{"compound": "a-Al2O3 with an OH site density of 7.2 sites/nm²", "system": "bis(ethylbenzene)molybdenum adsorbed on a full inhibitor layer of aniline (bound by aniline + OH* → C6H6N* + H2O; 4.5 per nm²), 1.11 nm² cell", "method": "optB88-vdW//r2SCAN+rVV10", "remark": "not checked against measurements; crowded by its periodic images; one patch of a glass that a learned potential made; the slab has a lower form", "molecular adsorption energy (negative if bound) [eV]": -0.99}
{"compound": "a-SiO2 with an OH site density of 4.1 sites/nm²", "system": "tricarbonyl(trimethylenemethane)ruthenium adsorbed, 1.45 nm² cell", "method": "rev-vdW-DF2//r2SCAN+rVV10", "remark": "not checked against measurements; one patch of a glass that a learned potential made; the reference surface relaxed to a lower form; the slab has a lower form", "molecular adsorption energy (negative if bound) [eV]": -0.73}
{"compound": "a-HfO2 with an OH site density of 6.7 sites/nm²", "system": "H2O adsorbed on a full inhibitor layer of (diethylamino)trimethylsilane (bound by SiMe3(NEt2) + H* → SiC3H9* + C4H11N; 2.5 per nm²), 1.19 nm² cell", "method": "rev-vdW-DF2//r2SCAN+rVV10", "remark": "r2SCAN+rVV10 missed its lab check on layers' densities and losses; one patch of a glass that a learned potential made", "molecular adsorption energy (negative if bound) [eV]": -0.78}
{"compound": "clean (100) surface of TiN", "system": "(2,4-dimethylpentadienyl)(ethylcyclopentadienyl)ruthenium adsorbed, 1.16 nm² cell", "method": "r2SCAN+rVV10", "remark": "not checked against measurements", "molecular adsorption energy (negative if bound) [eV]": -1.18}
{"compound": "NH2/NH-terminated amorphous Si3N4 (4.3 NH2/nm², 4.3 NH/nm²)", "system": "HfI4 adsorbed on a full inhibitor layer of butanal (bound by butanal → C4H8O*; 0.9 per nm²), 1.16 nm² cell", "method": "HSE06-D3(BJ)//r2SCAN+rVV10", "remark": "not checked against measurements; one patch of a glass that a learned potential made; the slab has a lower form", "molecular adsorption energy (negative if bound) [eV]": -2.35}
{"compound": "bare Ru(0001)", "system": "tricarbonyl(2,3-dimethylbutadiene)ruthenium adsorbed on a full inhibitor layer of butanal (bound by butanal → C4H7O* + ½ H2; 3.8 per nm²), 1.57 nm² cell", "method": "r2SCAN+rVV10", "remark": "not checked against measurements", "molecular adsorption energy (negative if bound) [eV]": -0.61}
{"compound": "clean W(110) surface", "system": "(2,4-dimethylpentadienyl)(ethylcyclopentadienyl)ruthenium adsorbed, 1.13 nm² cell", "method": "rev-vdW-DF2//r2SCAN+rVV10", "remark": "this method missed its lab check on desorption; crowded by its periodic images; the adsorbed molecule has a nearly broken bond", "molecular adsorption energy (negative if bound) [eV]": -3.83}